Calculated properties

Compound	Symmetry	System	Theory	Result	experiment
hexagonal AgZn₃	P6₃/mmc	-	G0W0@r2SCAN	G0W0 quasiparticle lifetime of electrons 2 eV above the Fermi level 23.7 fs; G0W0 electron inelastic mean free path at 2 eV 23.9 nm; G0W0 electron inelastic mean free path at 5 eV 4.9 nm; G0W0 hole lifetime at 2 eV 12.7 fs; inelastic scattering length of holes at 2 eV in the G0W0 approximation 15.6 nm	-
orthorhombic Fe₂Ir	Cmcm	-	DFT (r2SCAN)	rigidity modulus 104 GPa; tensile modulus 269 GPa	-
orthorhombic Be₂B₂O₅	Cmc2₁	temperature: 300	DFT (r2SCAN)	r2SCAN-BTE phonon thermal conductivity at 300 K, maximised over all directions 100.67 W/m-K; isotopically pure average lattice thermal conductivity at 300 K (r2SCAN, BTE) 61.35 W/m-K; four-phonon contribution to the total scattering rate of heat-carrying phonons at 300 K (BTE, r2SCAN) 5.0 %; phonon mean free path at 50% cumulative lattice thermal conductivity at 300 K (BTE, r2SCAN) 74.4 nm; BTE-calculated LTC along the a axis at 300 K using r2SCAN 100.67 W/m-K; b-axis lattice thermal conductivity at 300 K from the Boltzmann transport equation with r2SCAN 47.94 W/m-K	-
cubic Bi₂O₃	I-43m	-	DFT (r2SCAN)	mass density 8.91 g cm⁻³; formation energy with respect to competing phases 277 meV per atom; cohesive energy E_c 3.62 eV/atom	Bi2O3 (P21/c): cohesive energy 1735.6 kJ/mol (298 K, enthalpy of atomisation at 298.15 K); Bi2O3 (bismite, P21/c): density 9.37 g/cm³